DFT results

| formula | space group | method | result |
|---|---|---|---|
| BaYb$_{2}$NiO$_{5}$ | Immm, orthorhombic | r2SCAN+U shifted to the HSE06 gap | refractive index at 589 nm for light polarized along a 2.01; index of refraction along b at a wavelength of 589 nm 2.05; refractive index n$_{c}$ at 589 nm 2.11 |
| Fe$_{7}$Co | Im$\bar{3}$m, cubic | r2SCAN + SOC | m$_{orb}$(Co) for M ∥ a 0.067 μB |
| RaBr$_{2}$F$_{8}$ | I$\bar{4}$, tetragonal | r2SCAN meta-GGA | Br–F nearest-neighbor distance 1.88 angstrom; Ra–F nearest-neighbor distance 2.74 angstrom |
| CoNi$_{2}$As$_{4}$ | C2/m, monoclinic | r2SCAN meta-GGA | Ni–As nearest-neighbor distance 2.34 angstrom; Co–As nearest-neighbor distance 2.35 angstrom |
| Pd4AgSn | C2/m | r2SCAN meta-GGA | volume-normalized absorption cross section of a small nanosphere in water (400–700 nm) 22 μm²/μm³; volume-normalized absorption cross section of a small nanosphere in water (700–1350 nm) 5.2 μm²/μm³ |
| Cs$_{2}$SiCl$_{6}$ | Fm$\bar{3}$m, cubic | r2SCAN+rVV10 | average volume per atom 28.5 Å^3/atom |
| K$_{2}$NpMoO$_{6}$ | I4/mmm, tetragonal | r2SCAN+U | heat of formation -2.47 eV per atom |
| CsRbAu$_{2}$ZrTe$_{4}$ | P2, monoclinic | r2SCAN+rVV10 | Cs 5p orbital occupancy per atom 6.0; occupied Cs 5p band centre relative to the VBM -8.80 eV; Rb 4p orbital occupancy per atom 6.0; occupied Rb 4p band centre relative to the VBM -11.71 eV; Au 5d orbital occupancy per atom 9.8; occupied Au 5d band centre relative to the VBM -3.88 eV |
| CsRb$_{2}$SiF$_{7}$ | P4/mbm, tetragonal | r2SCAN meta-GGA | conduction-band effective mass 0.49 mₑ |
| C$_{13}$H$_{18}$N$_{2}$O$_{5}$ | P2$_{1}$, monoclinic | r2SCAN+rVV10 shifted to the HSE06 gap | 589 nm refractive index along an indicatrix axis inclined at 48° to a 1.58; index of refraction along b at a wavelength of 589 nm 1.71; principal index of refraction at λ = 589 nm with vibration direction 32° from c 1.77 |
| ScWFe | Imma, orthorhombic | r2SCAN meta-GGA | W–Fe nearest-neighbor distance 2.59 angstrom; Sc–Fe nearest-neighbor distance 3.01 angstrom |
| Pb$_{2}$SbI | R$\bar{3}$m, rhombohedral | r2SCAN+rVV10 | ⟨V$_{Bader}$⟩(Pb) 29.6 Å3; ⟨V$_{Bader}$⟩(Sb) 38.0 Å3; ⟨V$_{Bader}$⟩(I) 45.1 Å3 |
| Fr$_{2}$NaBi | P6$_{3}$/mmc, hexagonal | r2SCAN+rVV10 | Bi 6s orbital occupancy per atom 1.9; occupied Bi 6s band centre relative to the VBM -9.11 eV; Bi 6p orbital occupancy per atom 4.6; occupied Bi 6p band centre relative to the VBM -0.40 eV |
| TlCoFeF6 | P-1 | r2SCAN+U shifted to the HSE06 gap | refractive index in the long-wavelength limit 1.63; electronic part of the relative permittivity (ε$_{el}$) 2.66; refractive index at 589 nm 1.67; birefringence Δn at long wavelengths 0.014; 589 nm birefringence 0.019; Abbe coefficient 21 |
| Ag$_{3}$SbSe$_{3}$ | P2$_{1}$/c, monoclinic | r2SCAN meta-GGA | hole mass 13° off [10$\bar{1}$] 0.79 mₑ; hole effective mass along b 1.1 mₑ; hole mass 7° off [101] 1.7 mₑ |
| SrGe$_{2}$F$_{6}$ | C2/c, monoclinic | r2SCAN meta-GGA | hole effective mass along b 4.2 mₑ; hole mass 15° off the bc-plane normal 5.2 mₑ; effective hole mass along a direction tilted 15° from the c axis 35 mₑ |
| ScMn$_{2}$BC | Cmcm, orthorhombic | r2SCAN meta-GGA | interband ε$_{2}$ averaged over 800–2500 nm 41 |
| Ti4Ni2N | Fd-3m | r2SCAN meta-GGA | Ti–N nearest-neighbor distance 2.09 angstrom; Ti–Ni nearest-neighbor distance 2.46 angstrom |
| Zr$_{2}$CI$_{2}$ | P$\bar{3}$m1, trigonal | r2SCAN+rVV10 | average volume per atom 22.9 Å^3/atom |
| K$_{3}$MnF$_{6}$ | P2$_{1}$/c, monoclinic | r2SCAN+U | μ$_{0M}$ 0.28 T |
| PrFeGe3 | I4mm | r2SCAN meta-GGA | heat of formation -0.40 eV per atom |
| CaPdZnGe$_{2}$ | I$\bar{4}$m2, tetragonal | r2SCAN meta-GGA | ρλ product along the least favorable axis 16.9 ×10⁻¹⁶ Ω m² |
| Pt(NH$_{3}$)$_{4}$Cl$_{2}$·4NH$_{3}$ | P2$_{1}$/c, monoclinic | r2SCAN+rVV10 | mean Bader charge on platinum atoms 0.69 e; mean Bader charge on nitrogen atoms -1.15 e; mean Bader charge on hydrogen atoms 0.42 e; mean Bader charge on chlorine atoms -0.77 e |
| V$_{3}$Co$_{3}$Pt$_{2}$ | Pmmm, orthorhombic | r2SCAN meta-GGA | Co-projected spin moment magnitude from a calculation with spin-orbit coupling 1.52 μB; net spin magnetic moment including spin–orbit interaction 2.38 μB per formula unit |